Calculated properties

Task: estimate the DFT-r2SCAN result for Y₄Al₂O (I4/mmm, No. 139) (remark: the crystal is unstable).
Answer: exothermicity of the reaction with ice 7.26 eV per molecule

Task: estimate the DFT-r2SCAN result for SrZrP₂ (R3̄m, No. 166).
Answer: exothermicity of the reaction with ice 1.82 eV per molecule and first-step mass uptake from ice 3.2 %

Q: What does DFT-HSE06 give for rock-salt CaO (Fm-3m)?
A: The exothermicity of the reaction with ice is 0.49 eV per molecule.

Task: estimate the DFT-r2SCAN result for θ-Al2O3 (C2/m) (remark: the crystal is unstable).
Answer: exothermicity of the reaction with ice 0.41 eV per molecule

Q: What does r2SCAN+U give for chromous orthosilicate (Fddd, No. 70) (remark: the crystal is unstable)?
A: The exothermicity of the reaction with ice is 1.30 eV per molecule.